Calculated properties

According to r²SCAN, MoNb8W2 in No. 12 has a free-carrier plasma frequency of 6.09 eV, a square root of the mean-square Fermi velocity of 5.13 ×10⁵ m/s, a ρ0 × λ of 7.51 ×10⁻¹⁶ Ω m², a smallest intraband plasma frequency of 5.94 eV, a Drude plasma energy (maximum over directions) of 6.26 eV and a best-axis ρλ of 7.18 ×10⁻¹⁶ Ω m².
At the r²SCAN level, BaPd9Sr2 in No. 166 shows a free-carrier plasma frequency of 2.54 eV, a square root of the mean-square Fermi velocity of 2.30 ×10⁵ m/s, a ρ0 × λ of 20.7 ×10⁻¹⁶ Ω m², a smallest intraband plasma frequency of 1.87 eV, a Drude plasma energy (maximum over directions) of 2.82 eV and a best-axis ρλ of 16.5 ×10⁻¹⁶ Ω m².
According to r²SCAN+rVV10, AsAuTe2Y4 in No. 10 has a free-carrier plasma frequency of 2.55 eV, a square root of the mean-square Fermi velocity of 3.26 ×10⁵ m/s, a ρ0 × λ of 26.5 ×10⁻¹⁶ Ω m², a smallest intraband plasma frequency of 2.45 eV, a Drude plasma energy (maximum over directions) of 2.72 eV and a best-axis ρλ of 23.3 ×10⁻¹⁶ Ω m².
At the r²SCAN+rVV10 level, Bi2WY6 in No. 189 shows a free-carrier plasma frequency of 1.85 eV, a square root of the mean-square Fermi velocity of 2.76 ×10⁵ m/s, a ρ0 × λ of 41.7 ×10⁻¹⁶ Ω m², a smallest intraband plasma frequency of 1.82 eV, a Drude plasma energy (maximum over directions) of 1.91 eV and a best-axis ρλ of 41.3 ×10⁻¹⁶ Ω m².
At the r²SCAN level, AlIrLa in No. 57 shows a free-carrier plasma frequency of 3.23 eV, a square root of the mean-square Fermi velocity of 4.37 ×10⁵ m/s, a ρ0 × λ of 22.4 ×10⁻¹⁶ Ω m², a smallest intraband plasma frequency of 1.70 eV, a Drude plasma energy (maximum over directions) of 3.97 eV and a best-axis ρλ of 15.1 ×10⁻¹⁶ Ω m².
According to r²SCAN, AgAl2V in No. 123 has a free-carrier plasma frequency of 3.29 eV, a square root of the mean-square Fermi velocity of 4.69 ×10⁵ m/s, a ρ0 × λ of 22.7 ×10⁻¹⁶ Ω m², a smallest intraband plasma frequency of 2.61 eV, a Drude plasma energy (maximum over directions) of 3.58 eV and a best-axis ρλ of 18.6 ×10⁻¹⁶ Ω m².
At the r²SCAN level, InPd2Y2 in No. 127 shows a free-carrier plasma frequency of 3.58 eV, a square root of the mean-square Fermi velocity of 4.52 ×10⁵ m/s, a ρ0 × λ of 19.5 ×10⁻¹⁶ Ω m², a smallest intraband plasma frequency of 3.15 eV, a Drude plasma energy (maximum over directions) of 4.30 eV and a best-axis ρλ of 14.8 ×10⁻¹⁶ Ω m².
According to r²SCAN, As4Ni4V3 in No. 6 has a free-carrier plasma frequency of 1.73 eV, a square root of the mean-square Fermi velocity of 1.89 ×10⁵ m/s, a ρ0 × λ of 35.0 ×10⁻¹⁶ Ω m², a smallest intraband plasma frequency of 1.19 eV, a Drude plasma energy (maximum over directions) of 2.20 eV and a best-axis ρλ of 25.7 ×10⁻¹⁶ Ω m².
At the r²SCAN level, N6NbSc5 in No. 12 shows a free-carrier plasma frequency of 4.73 eV, a square root of the mean-square Fermi velocity of 6.55 ×10⁵ m/s, a ρ0 × λ of 14.8 ×10⁻¹⁶ Ω m², a smallest intraband plasma frequency of 4.58 eV, a Drude plasma energy (maximum over directions) of 4.85 eV and a best-axis ρλ of 14.1 ×10⁻¹⁶ Ω m².
At the r²SCAN level, MgNi2Sn4 in No. 166 shows a free-carrier plasma frequency of 5.24 eV, a square root of the mean-square Fermi velocity of 7.87 ×10⁵ m/s, a ρ0 × λ of 15.0 ×10⁻¹⁶ Ω m², a smallest intraband plasma frequency of 3.92 eV, a Drude plasma energy (maximum over directions) of 5.78 eV and a best-axis ρλ of 12.5 ×10⁻¹⁶ Ω m².
At the r²SCAN level, CoMnS4 in No. 14 shows a free-carrier plasma frequency of 1.13 eV, a square root of the mean-square Fermi velocity of 2.05 ×10⁵ m/s, a ρ0 × λ of 87.3 ×10⁻¹⁶ Ω m², a smallest intraband plasma frequency of 0.94 eV, a Drude plasma energy (maximum over directions) of 1.38 eV and a best-axis ρλ of 63.4 ×10⁻¹⁶ Ω m².
According to r²SCAN, YCrMnSi2 in I-4m2 has a free-carrier plasma frequency of 2.28 eV, a square root of the mean-square Fermi velocity of 3.16 ×10⁵ m/s, a ρ0 × λ of 31.3 ×10⁻¹⁶ Ω m², a smallest intraband plasma frequency of 2.20 eV, a Drude plasma energy (maximum over directions) of 2.43 eV and a best-axis ρλ of 26.7 ×10⁻¹⁶ Ω m².
According to r²SCAN, FeMn3N in No. 221 has a free-carrier plasma frequency of 2.43 eV, a square root of the mean-square Fermi velocity of 2.82 ×10⁵ m/s and a ρ0 × λ of 24.8 ×10⁻¹⁶ Ω m².
According to r²SCAN, Ir3Nb in No. 194 has a free-carrier plasma frequency of 5.17 eV, a square root of the mean-square Fermi velocity of 6.67 ×10⁵ m/s, a ρ0 × λ of 12.7 ×10⁻¹⁶ Ω m², a smallest intraband plasma frequency of 4.80 eV, a Drude plasma energy (maximum over directions) of 5.85 eV and a best-axis ρλ of 9.84 ×10⁻¹⁶ Ω m².
According to r²SCAN, AlCa2Pd2 in No. 71 has a free-carrier plasma frequency of 4.44 eV, a square root of the mean-square Fermi velocity of 6.35 ×10⁵ m/s, a ρ0 × λ of 17.7 ×10⁻¹⁶ Ω m², a smallest intraband plasma frequency of 2.69 eV, a Drude plasma energy (maximum over directions) of 6.34 eV and a best-axis ρλ of 9.72 ×10⁻¹⁶ Ω m².
According to r²SCAN+U, CuNiO2 in No. 194 has a free-carrier plasma frequency of 3.10 eV, a square root of the mean-square Fermi velocity of 3.19 ×10⁵ m/s, a ρ0 × λ of 17.2 ×10⁻¹⁶ Ω m², a smallest intraband plasma frequency of 2.91 eV, a Drude plasma energy (maximum over directions) of 3.19 eV and a best-axis ρλ of 16.0 ×10⁻¹⁶ Ω m².
At the r²SCAN level, Ni2RhV in No. 59 shows a free-carrier plasma frequency of 2.55 eV, a square root of the mean-square Fermi velocity of 2.28 ×10⁵ m/s, a ρ0 × λ of 20.2 ×10⁻¹⁶ Ω m², a smallest intraband plasma frequency of 2.35 eV, a Drude plasma energy (maximum over directions) of 2.70 eV and a best-axis ρλ of 17.9 ×10⁻¹⁶ Ω m².
At the r²SCAN level, Ca4RhCu3 in Pmm2 shows a free-carrier plasma frequency of 3.67 eV, a square root of the mean-square Fermi velocity of 4.87 ×10⁵ m/s, a ρ0 × λ of 19.3 ×10⁻¹⁶ Ω m², a smallest intraband plasma frequency of 2.63 eV, a Drude plasma energy (maximum over directions) of 4.73 eV and a best-axis ρλ of 12.4 ×10⁻¹⁶ Ω m².
According to r²SCAN+rVV10, AsBi2Sb in No. 166 has a free-carrier plasma frequency of 2.41 eV, a square root of the mean-square Fermi velocity of 6.90 ×10⁵ m/s, a ρ0 × λ of 67.9 ×10⁻¹⁶ Ω m², a smallest intraband plasma frequency of 2.30 eV, a Drude plasma energy (maximum over directions) of 2.46 eV and a best-axis ρλ of 65.4 ×10⁻¹⁶ Ω m².
According to r²SCAN, MnCu6Zn2 in C2/m has a free-carrier plasma frequency of 5.50 eV, a square root of the mean-square Fermi velocity of 6.96 ×10⁵ m/s, a ρ0 × λ of 12.1 ×10⁻¹⁶ Ω m², a smallest intraband plasma frequency of 4.33 eV, a Drude plasma energy (maximum over directions) of 6.47 eV and a best-axis ρλ of 9.41 ×10⁻¹⁶ Ω m².
According to r²SCAN, Fe4TaTi in No. 216 has a free-carrier plasma frequency of 3.56 eV, a square root of the mean-square Fermi velocity of 3.14 ×10⁵ m/s, a ρ0 × λ of 12.7 ×10⁻¹⁶ Ω m² and a transport spin polarization of -11 %.
At the r²SCAN level, Ca3Tl5 in No. 63 shows a free-carrier plasma frequency of 3.29 eV, a square root of the mean-square Fermi velocity of 5.52 ×10⁵ m/s, a ρ0 × λ of 26.7 ×10⁻¹⁶ Ω m², a smallest intraband plasma frequency of 3.24 eV, a Drude plasma energy (maximum over directions) of 3.40 eV and a best-axis ρλ of 25.6 ×10⁻¹⁶ Ω m².
At the r²SCAN level, InLa2Ni4Si3 in No. 115 shows a free-carrier plasma frequency of 4.09 eV, a square root of the mean-square Fermi velocity of 4.02 ×10⁵ m/s, a ρ0 × λ of 12.9 ×10⁻¹⁶ Ω m², a smallest intraband plasma frequency of 3.16 eV, a Drude plasma energy (maximum over directions) of 4.48 eV and a best-axis ρλ of 10.3 ×10⁻¹⁶ Ω m².
According to r²SCAN+U+rVV10, Cl5CoCu2 in No. 8 has a free-carrier plasma frequency of 0.44 eV, a square root of the mean-square Fermi velocity of 2.71 ×10⁵ m/s, a ρ0 × λ of 737 ×10⁻¹⁶ Ω m², a smallest intraband plasma frequency of 0.05 eV, a Drude plasma energy (maximum over directions) of 0.69 eV and a best-axis ρλ of 325 ×10⁻¹⁶ Ω m².
According to r²SCAN, GePt2Rh in No. 69 has a free-carrier plasma frequency of 3.05 eV, a square root of the mean-square Fermi velocity of 2.46 ×10⁵ m/s, a ρ0 × λ of 13.9 ×10⁻¹⁶ Ω m², a smallest intraband plasma frequency of 2.77 eV, a Drude plasma energy (maximum over directions) of 3.28 eV and a best-axis ρλ of 11.8 ×10⁻¹⁶ Ω m².
According to r²SCAN, HfIrZn11 in No. 12 has a free-carrier plasma frequency of 4.22 eV, a square root of the mean-square Fermi velocity of 5.98 ×10⁵ m/s, a ρ0 × λ of 17.5 ×10⁻¹⁶ Ω m², a smallest intraband plasma frequency of 3.89 eV, a Drude plasma energy (maximum over directions) of 4.56 eV and a best-axis ρλ of 15.5 ×10⁻¹⁶ Ω m².
According to r²SCAN, CuLa2PtSn4 in No. 38 has a free-carrier plasma frequency of 2.98 eV, a square root of the mean-square Fermi velocity of 5.37 ×10⁵ m/s, a ρ0 × λ of 33.0 ×10⁻¹⁶ Ω m², a smallest intraband plasma frequency of 2.37 eV, a Drude plasma energy (maximum over directions) of 3.46 eV and a best-axis ρλ of 26.1 ×10⁻¹⁶ Ω m².
According to r²SCAN, GaSb5Ti10 in No. 97 has a free-carrier plasma frequency of 2.10 eV, a square root of the mean-square Fermi velocity of 1.90 ×10⁵ m/s, a ρ0 × λ of 23.0 ×10⁻¹⁶ Ω m², a smallest intraband plasma frequency of 1.70 eV, a Drude plasma energy (maximum over directions) of 2.74 eV and a best-axis ρλ of 15.0 ×10⁻¹⁶ Ω m².
According to r²SCAN, PdTi2W in No. 123 has a free-carrier plasma frequency of 4.93 eV, a square root of the mean-square Fermi velocity of 4.92 ×10⁵ m/s, a ρ0 × λ of 10.5 ×10⁻¹⁶ Ω m², a smallest intraband plasma frequency of 4.28 eV, a Drude plasma energy (maximum over directions) of 6.02 eV and a best-axis ρλ of 7.54 ×10⁻¹⁶ Ω m².
At the r²SCAN level, half-Heusler PdSbTi shows a free-carrier plasma frequency of 1.26 eV, a square root of the mean-square Fermi velocity of 1.26 ×10⁵ m/s and a ρ0 × λ of 45.2 ×10⁻¹⁶ Ω m².
At the r²SCAN level, La4Ni2Zn3 in No. 12 shows a free-carrier plasma frequency of 2.73 eV, a square root of the mean-square Fermi velocity of 2.91 ×10⁵ m/s, a ρ0 × λ of 20.8 ×10⁻¹⁶ Ω m², a smallest intraband plasma frequency of 2.64 eV, a Drude plasma energy (maximum over directions) of 2.80 eV and a best-axis ρλ of 19.6 ×10⁻¹⁶ Ω m².
According to r²SCAN, FePd2Rh in No. 99 has a free-carrier plasma frequency of 6.09 eV, a square root of the mean-square Fermi velocity of 5.88 ×10⁵ m/s, a ρ0 × λ of 8.84 ×10⁻¹⁶ Ω m², a smallest intraband plasma frequency of 4.73 eV, a Drude plasma energy (maximum over directions) of 6.67 eV and a best-axis ρλ of 7.04 ×10⁻¹⁶ Ω m².